| crystal | space group | case | theory | remark | formation enthalpy [eV] |
|---|---|---|---|---|---|
| W4Se7Te | P3m1 | neutral Se interstitial, 36-atom cell, from the pure elements | DFT (PBE) | doubtful: it includes the strain energy of another functional's geometry | 3.2 |
| Al2NP | R-3m, rhombohedral | neutral aluminum-on-phosphorus antisite defect, relative to the pure elements, supercell of 28 atoms | r2SCAN meta-GGA | - | 1.0 |
| divanadium hydride | I4_1/amd, tetragonal | neutral oxygen interstitial defect, V-rich environment, 24 atoms per supercell | DFT (PBE) | doubtful: it includes the strain energy of another functional's geometry | -2.4 |
| rutile iridium dioxide | - | neutral iridium vacancy, O-rich environment, 24 atoms per supercell | r2SCAN meta-GGA | - | 1.0 |
| zinc-blende AlP | F-43m | neutral Al-on-P antisite, 32-atom cell, P-rich | r2SCAN meta-GGA | doubtful: it includes the strain energy of another functional's geometry | 6.3 |
| Lu2Si4TaNbO16 | P-4m2 | neutral O vacancy (site 2 of 4), 24-atom cell, from the pure elements | SevenNet-0 (machine-learned potential) | - | 5.3 |
| CO4Si | P2, monoclinic | neutral silicon vacancy (site 2 of 2), relative to the pure elements, supercell of 36 atoms | DFT (PBEsol) | - | 14.5 |
| S4Sc2Zn thiospinel | - | neutral scandium vacancy, relative to the pure elements, supercell of 28 atoms | DFT (PBE) | - | 8.4 |
| RuPd4AlI2 (ruthenium palladium aluminum iodide) | I4/mmm, tetragonal | neutral iodine vacancy, relative to the pure elements, supercell of 32 atoms | PET-OMat-S (machine-learned potential) | doubtful: it includes the strain energy of another functional's geometry | 1.2 |
| VTaC2 | P4/mmm | neutral V-on-Ta antisite, 32-atom cell, from the pure elements | r²SCAN+D3(BJ)+SOC | - | 0.3 |
| ordered In0.75Ga0.25P0.5As0.5 | Amm2, orthorhombic | neutral arsenic vacancy (next to 4 In), relative to the pure elements, supercell of 32 atoms | DFT (PBE) | doubtful: it includes the strain energy of another functional's geometry | 1.4 |
| zircon-type hafnium orthosilicate | - | neutral oxygen vacancy, relative to the pure elements, supercell of 36 atoms | DFT (PBE) | - | 5.6 |